First-principles data

rev-vdW-DF2 predicts that CH2CHCHO adsorbed on Cu(111) has a change in zero-point energy upon adsorption of 0.02 eV, a net charge of the adsorbed species by Bader analysis of -0.61 e, an adsorbate-induced work function change, one adsorbate per 0.9 nm² of -0.47 eV and a highest-frequency harmonic mode of the adsorbate of 3087 cm-1.
HSE06 on r2SCAN geometries gives a Zn atom (bonded to 4 O; 3.81 Å from the defect) at an O vacancy (charge +2; the missing O was bonded to 1 In, 1 Ga and 2 Zn; nearest metals Zn at 2.0 Å, Ga at 2.1 Å, In at 2.3 Å, Zn at 2.8 Å and Zn at 3.0 Å) in amorphous mixed oxide of indium, gallium and zinc in the atomic proportions 5:1:6 (remark: such values missed their lab check; a learned potential made the glass; the sign means little, as η is near 1) a C_Q(⁶⁷Zn) of -22.5 MHz.